When Mg on In's site next to a vacancy of O in bixbyite In2O3 (Ia-3) (charge +2, spin 1/2, on the In site with 6 O at a mean 2.19 Å, about C1 symmetry, nucleus: In with 5 O at 2.10 to 2.21 Å, 2.61 Å from the atom with the most spin) is calculated with DD-PBE0 on HSE06 geometries, the quadrupole coupling eQVzz/h of ¹¹⁵In is -135 MHz and the net spin on the atom (in its Voronoi cell) is -0.003 electrons.

We ran PBEsol on HSE06 geometries on Zn_In in indium gallium zinc oxide (InGaZnO4) (P2/m) (Ga and Zn ordered in rows, charge +1, spin 1, on the In site with 6 O at a mean 2.19 Å, about Cs symmetry, nucleus: In with 6 O at 2.14 to 2.22 Å, 2.19 Å from the atom with the most spin, mean of 2 alike) and found that its quadrupole coupling eQVzz/h of ¹¹⁵In is 186 MHz and its net spin on the atom (in its Voronoi cell) is -0.003 electrons.